First-principles data

Calculations on a (10-10) film of YRhZn (about 12 Å thick (on the ordered crystal's own axes), with Pd for the outermost Rh) with r2SCAN meta-GGA yield a work function of 3.1 eV.

Calculations on Li2CaMgBr6 (space group R3) with r2SCAN meta-GGA yield an electron effective mass of 0.36 m_e.

With DFT-LDA, we obtain for neutral S on the Sb site (S_Sb) in SbSBr (space group Pnma) (24-atom supercell, referenced to the pure elements) (remark: doubtful: it includes the strain energy of another functional's geometry) a formation energy of 1.9 eV.

Calculations on substitutional Ni on the Ir site (Ni_Ir) in MnIrPt2 (space group P4/mmm) (1/8 substitution) with r2SCAN meta-GGA yield a density of states within about 0.4 eV of the Fermi level of 0.756 states/eV per atom, a spin polarisation near the Fermi level of 0.33 %, a net spin moment of the cell of 0.430 μB and a largest spin moment on one atom of 3.860 μB.

Calculations on the In2CrTeO8 (010) surface (space group Cmmm) (6.9 Å thick film) with r2SCAN meta-GGA yield an electron affinity of 6.5 eV.

Calculations on a film, in (001) orientation, of ScPdIn2 (ca. 11 Å thick, in the ordered crystal's own setting, outermost In sites occupied by Sn) with r2SCAN meta-GGA yield a calculated band gap of 0.0 eV.

Calculations on the CoNi2Cu2 (10-10) surface (space group P-3m1) (8.6 Å thick film) with DFT (PBEsol) yield a work function of 4.6 eV.

With DFT (PBEsol), we obtain for NaZnAsO4 (space group I-4) a volume of 14 Å³/atom.

Calculations on a neutral native O interstitial (O_i) in wolframite-type FeVO4 (space group P2/c) (24-atom supercell, referenced to the pure elements) with r2SCAN+rVV10 (remark: not the ground state; doubtful: it includes the strain energy of another functional's geometry) yield a formation energy of 2.3 eV.

Calculations on a sheet of LaTlI (space group P-3m1) (2 layers) with r2SCAN+rVV10+SOC yield an ionization potential of 4.0 eV.

With r2SCAN+rVV10, we obtain for the MnAu2Ag6 (100) surface (space group C2/m) (11.7 Å thick film) a density of states within about 0.2 eV of the Fermi level of 0.315 states/eV per atom, a spin polarisation near the Fermi level of -9.25 % and a largest spin moment on one atom of 4.370 μB.

With DFT (PBEsol), we obtain for substitutional Y on the Eu site (Y_Eu) in EuBi2O4Br (space group P4/mmm) (1/4 substitution) a substitution energy of -1.6 eV.